DFT results

[full matrix elements in PBEsol, on HSE06's bands] LiNbCoGa (F-43m), carriers: electrons: electron mobility calculated with full electron–phonon matrix elements = 15 cm²/Vs